compound; space group; theory; K_0 [GPa]
BaPt4Si4; I4/m, tetragonal; MACE-MPA-0 (machine-learned potential); 137
ZrNiAuAl; P-3m1, trigonal; EAM (force field); 109
Nb10MoW; C2/m; PBEsol; 199
Ni5Ag3; Cmmm, orthorhombic; PET-OMat-S (machine-learned potential); 146
Sr2Ba3CaN2Sb2; Fmmm; r2SCAN; 46
In5P2As3; I-4m2; PBEsol; 60
Sc3RuGa2Al3; P-62m, hexagonal; PBEsol; 106
Hf2RuRh; P4/mmm, tetragonal; BLYP; 176